Simulation summary

crystal  system  theory  shortest adsorbate–surface F–Ti distance (F of the adsorbate, Ti of the surface) [Å]  height of the precursor's Mo relative to the undisturbed layer's topmost non-H atom [Å]  net Bader charge of the adsorbed molecule [e]
clean TiN(100)  MoOF4 adsorbed on a full inhibitor layer of acetic acid (bound by AcOH → C2H3O2* + ½ H2; 5.6 per nm²), less one molecule per cell,, 1.78 nm² supercell  r2SCAN+rVV10  2.08  -0.6  -0.87